Calculated properties

compound  space group  functional  remark  ΔE_f [eV atom⁻¹]
cubic RhFe₃N  Pm3̄m  r2SCAN  doubtful  -0.14
cubic AlNiMnTa  F4̄3m  PBE  -  -0.32
monoclinic AlSc₂Y₃N₆  Cm  AM05  doubtful: it includes the strain energy of another functional's geometry  -1.60
Sc2PdIn  F-43m  PBEsol  -  -0.48